* ZnCl2 (No. 122): r2SCAN heat of formation -1.38 eV per atom [lab value: formation enthalpy = -415.3 kJ/mol (α, 298 K)]
* V2SnO6 (No. 162), (0001) facet: r2SCAN E_surf 0.60 J m⁻²
* cubic perovskite GaLaO3: r2SCAN, harmonic frequency of the lowest-lying optic mode at the Brillouin-zone centre (r²SCAN, imaginary taken as negative) 83 cm⁻¹, highest Γ-point phonon frequency without LO-TO splitting (r2SCAN) 655 cm⁻¹, lowest phonon frequency at cell-doubling wave vectors from r2SCAN (negative values denote imaginary modes) -202 cm⁻¹, frequency of the most unstable phonon mode from r2SCAN (negative, or 0 if all modes are stable) -202 cm⁻¹, highest lattice vibrational frequency from the r2SCAN meta-GGA 799 cm⁻¹
* TaCoTe2 (No. 14), (100) facet: r2SCAN+rVV10 E_surf 0.19 J m⁻²
* Mo2GaAgO8 (No. 15): mBJ calculated mBJ band gap indirectness (E_dir − Eg) 0.12 eV
* Al4C2SeS (No. 82), (102) facet: r2SCAN E_surf 1.55 J m⁻²
* SrTe2 (Pa-3): r2SCAN+U+rVV10 calculated minimum direct band gap 1.99 eV
* Al5C3N (No. 186), (20-21) facet: r2SCAN (remark: may be polar) E_surf 1.87 J m⁻²